Relaxed structures from a DFT study of OOH adsorbed on Rh(111) precovered with 11.9 O per nm²

They can include metastable forms and reference structures, such as a clean host or a free molecule. Learned potentials proposed many of the starting structures, and made any amorphous part.

A slab (HO14Rh64), relaxed in rev-vdW-DF2 with the first 32 atoms held:
79
Lattice="10.7803 0 0 -5.3901 9.336 0 0 0 22.5" pbc="T T F"
Rh 0 1.556 6
Rh 2.695 1.556 6
Rh 5.39 1.556 6
Rh 8.085 1.556 6
Rh -1.347 3.89 6
Rh 1.347 3.89 6
Rh 4.043 3.89 6
Rh 6.738 3.89 6
Rh -2.695 6.224 6
Rh 0 6.224 6
Rh 2.695 6.224 6
Rh 5.39 6.224 6
Rh -4.043 8.558 6
Rh -1.348 8.558 6
Rh 1.348 8.558 6
Rh 4.043 8.558 6
Rh 1.347 0.778 8.2
Rh 4.043 0.778 8.2
Rh 6.738 0.778 8.2
Rh 9.433 0.778 8.2
Rh 0 3.112 8.2
Rh 2.695 3.112 8.2
Rh 5.39 3.112 8.2
Rh 8.085 3.112 8.2
Rh -1.347 5.446 8.2
Rh 1.347 5.446 8.2
Rh 4.043 5.446 8.2
Rh 6.738 5.446 8.2
Rh -2.695 7.78 8.2
Rh 0 7.78 8.2
Rh 2.695 7.78 8.2
Rh 5.39 7.78 8.2
Rh -1.332 2.34 10.365
Rh 1.335 2.337 10.362
Rh 4.031 2.336 10.356
Rh 6.752 2.336 10.359
Rh -0.001 4.657 10.364
Rh 2.707 4.673 10.371
Rh 5.392 4.67 10.392
Rh 8.073 4.674 10.373
Rh -4.042 6.999 10.389
Rh -1.348 6.999 10.382
Rh 1.35 6.997 10.383
Rh 4.044 7 10.389
Rh -2.685 9.328 10.397
Rh 0.001 9.334 10.353
Rh 2.688 9.328 10.404
Rh 5.392 9.319 10.369
Rh 5.384 1.539 12.48
Rh -0.009 1.621 12.629
Rh 2.694 1.558 12.582
Rh 8.069 1.552 12.586
Rh -1.305 3.865 12.639
Rh 1.29 3.87 12.634
Rh -0.005 6.249 12.556
Rh -1.264 8.66 12.616
Rh 4.027 3.855 12.749
Rh -2.662 6.216 12.723
Rh 2.644 6.222 12.737
Rh 5.381 6.231 12.71
Rh -4.034 8.593 12.727
Rh 4.017 8.595 12.728
Rh 1.243 8.66 12.654
Rh 6.739 3.852 12.75
O -1.267 5.437 13.849
O 1.249 5.434 13.849
O -2.555 7.864 13.844
O 2.557 7.869 13.838
O 1.363 0.86 13.853
O 9.404 0.861 13.856
O 5.383 2.905 13.87
O 8.141 3.047 13.859
O 2.626 3.05 13.857
O 4.027 5.448 13.889
O 6.742 5.449 13.885
O 5.385 7.802 13.881
O -0.048 8.938 14.311
O -0.07 7.879 15.3
H -1.043 7.755 15.416

A slab (HO14Rh64), relaxed in rev-vdW-DF2 with the first 32 atoms held:
79
Lattice="10.7803 0 0 -5.3901 9.336 0 0 0 22.5" pbc="T T F"
Rh 0 1.556 6
Rh 2.695 1.556 6
Rh 5.39 1.556 6
Rh 8.085 1.556 6
Rh -1.347 3.89 6
Rh 1.347 3.89 6
Rh 4.043 3.89 6
Rh 6.738 3.89 6
Rh -2.695 6.224 6
Rh 0 6.224 6
Rh 2.695 6.224 6
Rh 5.39 6.224 6
Rh -4.043 8.558 6
Rh -1.348 8.558 6
Rh 1.348 8.558 6
Rh 4.043 8.558 6
Rh 1.347 0.778 8.2
Rh 4.043 0.778 8.2
Rh 6.738 0.778 8.2
Rh 9.433 0.778 8.2
Rh 0 3.112 8.2
Rh 2.695 3.112 8.2
Rh 5.39 3.112 8.2
Rh 8.085 3.112 8.2
Rh -1.347 5.446 8.2
Rh 1.347 5.446 8.2
Rh 4.043 5.446 8.2
Rh 6.738 5.446 8.2
Rh -2.695 7.78 8.2
Rh 0 7.78 8.2
Rh 2.695 7.78 8.2
Rh 5.39 7.78 8.2
Rh 4.054 2.337 10.35
Rh -4.038 7.002 10.345
Rh 0.001 0.019 10.414
Rh 1.346 2.332 10.377
Rh 6.74 2.33 10.39
Rh 9.422 2.341 10.372
Rh 0.006 4.662 10.373
Rh 2.687 4.659 10.364
Rh 5.392 4.671 10.382
Rh 8.08 4.669 10.371
Rh -1.351 7.007 10.371
Rh 1.344 6.999 10.379
Rh 4.043 6.997 10.377
Rh -2.699 9.326 10.361
Rh 0.006 9.333 10.397
Rh 2.7 9.334 10.378
Rh 2.674 1.556 12.483
Rh -1.307 3.898 12.556
Rh 3.999 3.937 12.584
Rh 2.685 6.147 12.587
Rh 0.011 6.183 12.589
Rh 5.383 6.224 12.598
Rh -4.052 8.585 12.63
Rh 0.125 1.595 12.661
Rh 8.101 1.568 12.7
Rh 1.377 3.852 12.685
Rh 1.359 8.527 12.706
Rh 4.047 8.53 12.689
Rh 5.334 1.591 12.753
Rh 6.72 3.889 12.762
Rh -1.358 8.577 12.776
Rh -2.673 6.22 12.858
O 9.545 0.8 13.815
O 2.712 7.651 13.848
O 5.405 7.76 13.838
O 6.738 0.767 13.878
O 3.867 0.887 13.873
O 8.187 3.136 13.85
O 5.255 3.188 13.886
O 2.683 4.673 13.911
O -1.19 5.349 13.883
O 6.634 5.457 13.905
O 0.034 7.683 13.862
O -2.76 7.869 13.92
O 0.537 2.841 14.295
O 1.531 2.289 15.214
H 1.33 2.825 16.012

A slab (HO14Rh64), relaxed in rev-vdW-DF2 with the first 32 atoms held:
79
Lattice="10.7803 0 0 -5.3901 9.336 0 0 0 22.5" pbc="T T F"
Rh 0 1.556 6
Rh 2.695 1.556 6
Rh 5.39 1.556 6
Rh 8.085 1.556 6
Rh -1.347 3.89 6
Rh 1.347 3.89 6
Rh 4.043 3.89 6
Rh 6.738 3.89 6
Rh -2.695 6.224 6
Rh 0 6.224 6
Rh 2.695 6.224 6
Rh 5.39 6.224 6
Rh -4.043 8.558 6
Rh -1.348 8.558 6
Rh 1.348 8.558 6
Rh 4.043 8.558 6
Rh 1.347 0.778 8.2
Rh 4.043 0.778 8.2
Rh 6.738 0.778 8.2
Rh 9.433 0.778 8.2
Rh 0 3.112 8.2
Rh 2.695 3.112 8.2
Rh 5.39 3.112 8.2
Rh 8.085 3.112 8.2
Rh -1.347 5.446 8.2
Rh 1.347 5.446 8.2
Rh 4.043 5.446 8.2
Rh 6.738 5.446 8.2
Rh -2.695 7.78 8.2
Rh 0 7.78 8.2
Rh 2.695 7.78 8.2
Rh 5.39 7.78 8.2
Rh 0.012 0.008 10.368
Rh 2.692 0.005 10.37
Rh 8.094 0.003 10.37
Rh -1.335 2.341 10.371
Rh 1.35 2.333 10.416
Rh 4.037 2.333 10.369
Rh 6.744 2.325 10.366
Rh -2.693 4.667 10.375
Rh 0.001 4.657 10.372
Rh 2.693 4.658 10.368
Rh 5.391 4.666 10.374
Rh -4.04 7.001 10.374
Rh -1.336 7.003 10.368
Rh 1.351 7.011 10.382
Rh 4.04 7.006 10.371
Rh 0.017 9.328 10.383
Rh 5.428 1.514 12.582
Rh 8.033 1.509 12.573
Rh 0.011 6.29 12.586
Rh 2.663 6.289 12.583
Rh -1.294 8.54 12.587
Rh 3.967 8.549 12.576
Rh 1.332 8.56 12.594
Rh 4.026 3.891 12.75
Rh 6.726 3.874 12.669
Rh -2.687 6.238 12.673
Rh 5.359 6.237 12.671
Rh -4.055 8.566 12.748
Rh -0.049 1.537 12.795
Rh 2.719 1.537 12.775
Rh -1.354 3.89 12.753
Rh 1.335 3.935 12.789
O 5.423 3.018 13.848
O 8.03 3.014 13.844
O 6.726 5.449 13.835
O -1.294 5.536 13.848
O 3.969 5.534 13.848
O -2.6 7.795 13.849
O 5.272 7.795 13.845
O 4.189 0.692 13.851
O 9.255 0.685 13.873
O 1.342 0.76 13.93
O -0.027 3.124 13.935
O 2.703 3.12 13.929
O 1.338 5.626 13.861
O 1.323 8.541 14.534
H 2.077 9.05 14.899

A slab (HO14Rh64), relaxed in rev-vdW-DF2 with the first 32 atoms held:
79
Lattice="10.7803 0 0 -5.3901 9.336 0 0 0 22.5" pbc="T T F"
Rh 0 1.556 6
Rh 2.695 1.556 6
Rh 5.39 1.556 6
Rh 8.085 1.556 6
Rh -1.347 3.89 6
Rh 1.347 3.89 6
Rh 4.043 3.89 6
Rh 6.738 3.89 6
Rh -2.695 6.224 6
Rh 0 6.224 6
Rh 2.695 6.224 6
Rh 5.39 6.224 6
Rh -4.043 8.558 6
Rh -1.348 8.558 6
Rh 1.348 8.558 6
Rh 4.043 8.558 6
Rh 1.347 0.778 8.2
Rh 4.043 0.778 8.2
Rh 6.738 0.778 8.2
Rh 9.433 0.778 8.2
Rh 0 3.112 8.2
Rh 2.695 3.112 8.2
Rh 5.39 3.112 8.2
Rh 8.085 3.112 8.2
Rh -1.347 5.446 8.2
Rh 1.347 5.446 8.2
Rh 4.043 5.446 8.2
Rh 6.738 5.446 8.2
Rh -2.695 7.78 8.2
Rh 0 7.78 8.2
Rh 2.695 7.78 8.2
Rh 5.39 7.78 8.2
Rh 1.335 2.324 10.347
Rh -1.338 2.339 10.377
Rh 4.028 2.331 10.353
Rh 6.752 2.333 10.356
Rh -2.695 4.668 10.393
Rh 0.005 4.665 10.366
Rh 2.693 4.665 10.38
Rh 5.39 4.668 10.379
Rh -1.355 7.004 10.354
Rh 1.354 6.998 10.374
Rh 4.05 7.006 10.37
Rh 6.738 6.998 10.392
Rh -2.691 9.327 10.398
Rh 0 9.333 10.352
Rh 2.691 9.332 10.401
Rh 5.391 9.328 10.4
Rh 5.381 1.534 12.481
Rh 0.028 6.25 12.501
Rh 8.047 1.545 12.604
Rh 2.704 1.564 12.613
Rh 1.354 3.933 12.631
Rh 2.602 6.187 12.606
Rh 1.231 8.623 12.641
Rh -1.275 8.661 12.615
Rh 4.04 3.867 12.694
Rh 6.723 3.863 12.715
Rh -2.643 6.245 12.728
Rh 5.366 6.228 12.724
Rh 3.971 8.549 12.733
Rh -4.036 8.573 12.721
Rh -0.017 1.567 12.808
Rh -1.339 3.924 12.76
O 5.371 2.934 13.843
O 2.677 3.096 13.845
O 2.507 7.744 13.818
O -2.565 7.868 13.848
O 1.435 0.791 13.889
O 9.301 0.781 13.898
O 8.056 3.043 13.868
O 0.057 3.2 13.899
O 6.746 5.441 13.882
O 3.937 5.454 13.855
O -1.18 5.565 13.874
O 5.367 7.794 13.882
O -0.026 8.914 14.301
O -0.005 7.827 15.266
H -0.971 7.716 15.438

A slab (HO14Rh64), relaxed in rev-vdW-DF2 with the first 32 atoms held:
79
Lattice="10.7803 0 0 -5.3901 9.336 0 0 0 22.5" pbc="T T F"
Rh 0 1.556 6
Rh 2.695 1.556 6
Rh 5.39 1.556 6
Rh 8.085 1.556 6
Rh -1.347 3.89 6
Rh 1.347 3.89 6
Rh 4.043 3.89 6
Rh 6.738 3.89 6
Rh -2.695 6.224 6
Rh 0 6.224 6
Rh 2.695 6.224 6
Rh 5.39 6.224 6
Rh -4.043 8.558 6
Rh -1.348 8.558 6
Rh 1.348 8.558 6
Rh 4.043 8.558 6
Rh 1.347 0.778 8.2
Rh 4.043 0.778 8.2
Rh 6.738 0.778 8.2
Rh 9.433 0.778 8.2
Rh 0 3.112 8.2
Rh 2.695 3.112 8.2
Rh 5.39 3.112 8.2
Rh 8.085 3.112 8.2
Rh -1.347 5.446 8.2
Rh 1.347 5.446 8.2
Rh 4.043 5.446 8.2
Rh 6.738 5.446 8.2
Rh -2.695 7.78 8.2
Rh 0 7.78 8.2
Rh 2.695 7.78 8.2
Rh 5.39 7.78 8.2
Rh 0.005 0.008 10.371
Rh 2.684 0.006 10.385
Rh 8.093 0 10.378
Rh -1.35 2.337 10.388
Rh 1.346 2.319 10.377
Rh 4.043 2.321 10.366
Rh 6.74 2.331 10.375
Rh -2.695 4.67 10.378
Rh 0.008 4.655 10.353
Rh 2.696 4.66 10.369
Rh 5.386 4.67 10.376
Rh -4.038 7.009 10.371
Rh -1.35 7.016 10.362
Rh 1.343 7.003 10.36
Rh 4.034 6.997 10.381
Rh 0.011 9.325 10.407
Rh 0.036 6.243 12.491
Rh 1.369 3.949 12.586
Rh 4.007 3.966 12.593
Rh 2.668 6.244 12.559
Rh 5.315 6.215 12.601
Rh -1.335 8.55 12.612
Rh 3.996 8.522 12.57
Rh 8.09 1.542 12.682
Rh 5.357 1.557 12.707
Rh -1.319 3.939 12.709
Rh 6.716 3.908 12.672
Rh -2.681 6.243 12.738
Rh 1.311 8.41 12.656
Rh -0.01 1.564 12.783
Rh 2.688 1.597 12.806
Rh -4.085 8.533 12.814
O 6.732 0.653 13.8
O 5.322 3.182 13.836
O 6.645 5.472 13.846
O 4.079 0.708 13.889
O 9.366 0.669 13.868
O 8.07 3.127 13.85
O 0.067 3.218 13.868
O 2.692 3.308 13.879
O -1.175 5.556 13.857
O 5.206 7.689 13.879
O -2.61 7.792 13.896
O 1.327 0.787 13.95
O 2.488 6.345 14.521
O 1.669 7.519 14.799
H 2.324 8.144 15.196

A slab (HO14Rh64), relaxed in rev-vdW-DF2 with the first 32 atoms held:
79
Lattice="10.7803 0 0 -5.3901 9.336 0 0 0 22.5" pbc="T T F"
Rh 0 1.556 6
Rh 2.695 1.556 6
Rh 5.39 1.556 6
Rh 8.085 1.556 6
Rh -1.347 3.89 6
Rh 1.347 3.89 6
Rh 4.043 3.89 6
Rh 6.738 3.89 6
Rh -2.695 6.224 6
Rh 0 6.224 6
Rh 2.695 6.224 6
Rh 5.39 6.224 6
Rh -4.043 8.558 6
Rh -1.348 8.558 6
Rh 1.348 8.558 6
Rh 4.043 8.558 6
Rh 1.347 0.778 8.2
Rh 4.043 0.778 8.2
Rh 6.738 0.778 8.2
Rh 9.433 0.778 8.2
Rh 0 3.112 8.2
Rh 2.695 3.112 8.2
Rh 5.39 3.112 8.2
Rh 8.085 3.112 8.2
Rh -1.347 5.446 8.2
Rh 1.347 5.446 8.2
Rh 4.043 5.446 8.2
Rh 6.738 5.446 8.2
Rh -2.695 7.78 8.2
Rh 0 7.78 8.2
Rh 2.695 7.78 8.2
Rh 5.39 7.78 8.2
Rh 5.384 4.666 10.309
Rh 8.085 4.653 10.346
Rh -1.338 2.321 10.375
Rh 1.344 2.33 10.366
Rh 4.044 2.331 10.384
Rh 6.737 2.321 10.377
Rh 0.002 4.666 10.373
Rh 2.696 4.667 10.383
Rh -4.034 7.002 10.378
Rh -1.344 7.003 10.395
Rh 1.347 7 10.39
Rh 4.044 6.998 10.377
Rh -5.372 9.326 10.394
Rh -2.691 9.334 10.389
Rh -0.012 9.324 10.413
Rh 2.692 9.33 10.375
Rh -2.697 6.195 12.544
Rh 2.625 1.609 12.566
Rh 8.127 1.602 12.585
Rh -1.367 3.839 12.604
Rh 1.362 3.835 12.592
Rh 4.04 3.9 12.614
Rh 6.742 3.908 12.625
Rh 5.412 6.238 12.609
Rh -4.109 8.558 12.648
Rh 4.08 8.576 12.571
Rh 5.392 1.569 12.726
Rh -0.023 6.18 12.737
Rh 2.68 6.243 12.731
Rh 1.35 8.582 12.747
Rh -1.465 8.553 12.792
Rh -0.012 1.595 12.972
O 3.942 0.866 13.834
O 5.389 3.153 13.845
O -1.418 5.373 13.845
O 4.077 5.456 13.834
O 6.762 5.494 13.826
O 6.83 0.854 13.869
O 1.346 5.333 13.868
O -0.033 7.777 13.906
O 2.791 7.849 13.866
O 5.351 9.194 13.946
O 1.486 2.419 13.98
O 9.265 2.42 13.982
O -2.889 8.004 14.264
O -3.031 8.864 15.431
H -2.544 8.319 16.088

A slab (O12Rh64), relaxed in rev-vdW-DF2 with the first 32 atoms held:
76
Lattice="10.7803 0 0 -5.3901 9.336 0 0 0 22.5" pbc="T T F"
Rh 0 1.556 6
Rh 2.695 1.556 6
Rh 5.39 1.556 6
Rh 8.085 1.556 6
Rh -1.347 3.89 6
Rh 1.347 3.89 6
Rh 4.043 3.89 6
Rh 6.738 3.89 6
Rh -2.695 6.224 6
Rh 0 6.224 6
Rh 2.695 6.224 6
Rh 5.39 6.224 6
Rh -4.043 8.558 6
Rh -1.348 8.558 6
Rh 1.348 8.558 6
Rh 4.043 8.558 6
Rh 1.347 0.778 8.2
Rh 4.043 0.778 8.2
Rh 6.738 0.778 8.2
Rh 9.433 0.778 8.2
Rh 0 3.112 8.2
Rh 2.695 3.112 8.2
Rh 5.39 3.112 8.2
Rh 8.085 3.112 8.2
Rh -1.347 5.446 8.2
Rh 1.347 5.446 8.2
Rh 4.043 5.446 8.2
Rh 6.738 5.446 8.2
Rh -2.695 7.78 8.2
Rh 0 7.78 8.2
Rh 2.695 7.78 8.2
Rh 5.39 7.78 8.2
Rh 2.707 4.675 10.337
Rh 5.393 -0.001 10.397
Rh 8.09 0 10.382
Rh -1.349 2.341 10.371
Rh 1.353 2.339 10.36
Rh 4.054 2.336 10.357
Rh 6.742 2.329 10.395
Rh 0.004 4.665 10.375
Rh 5.391 4.667 10.395
Rh 8.078 4.668 10.387
Rh -4.038 6.996 10.354
Rh -1.349 7.004 10.369
Rh 1.347 7.002 10.378
Rh 4.04 6.998 10.394
Rh -5.385 9.329 10.374
Rh -2.7 9.33 10.368
Rh 2.604 1.57 12.528
Rh 1.35 3.853 12.527
Rh 0.077 1.604 12.559
Rh -1.278 3.879 12.622
Rh 3.952 3.929 12.612
Rh 2.683 6.128 12.623
Rh 0.011 6.19 12.585
Rh 5.363 6.225 12.617
Rh -4.053 8.594 12.636
Rh 8.113 1.571 12.711
Rh 1.353 8.532 12.701
Rh 4.051 8.558 12.712
Rh 5.32 1.604 12.752
Rh 6.707 3.897 12.755
Rh -2.676 6.214 12.834
Rh -1.373 8.586 12.764
O 9.603 0.866 13.843
O 5.406 7.771 13.846
O 6.731 0.772 13.872
O 3.838 0.901 13.869
O 8.173 3.14 13.864
O 5.245 3.195 13.891
O 2.545 4.586 13.919
O -1.186 5.361 13.893
O 6.635 5.461 13.898
O 0.024 7.695 13.853
O 2.701 7.659 13.854
O -2.756 7.861 13.916
